{"compound": "parallel bilayer of Bi2Se3 on InSe with its upper layer shifted 5/12 of the cell's long diagonal from AbbA AbCaB stacking", "system": "sites lettered from the bottom, anions in capitals, strained to a common lattice, AbbA BcAbC is at 1/3", "method": "r²SCAN+rVV10", "remark": "not checked against measurements", "energy relative to AbbA BcAbC stacking [meV per unit cell]": 11.81, "distance from the top atomic plane of the lower layer to the bottom atomic plane of the upper layer [Å]": 3.096, "electrostatic potential step Δφ across the slab (vacuum above minus below) [mV]": -6.2}